Compound	System	Theory	Remark	Orders of magnitude by which uptake on Mo(110) is faster than on ZrO2 at 150 °C	Orders of magnitude by which uptake on Mo(110) is faster than on ZrO2 at 250 °C	Orders of magnitude by which uptake on Mo(110) is faster than on ZrO2 at 350 °C
bare Mo(110) vs. hydroxylated monoclinic ZrO2(-111) (4.5 bridging OH nm⁻²)	initial uptake of tetrakis(dimethylamido)molybdenum with no inhibitor, precursor at 10 Pa	transition-state theory on rev-vdW-DF2//r²SCAN+rVV10 (no better than guessing on published processes)	this method missed its lab check on sticking probabilities; first steps on ideal surfaces, not a film's selectivity; this approach missed its lab check on selectivity; uptake on Mo(110) may be too high	4.8	5.8	6.4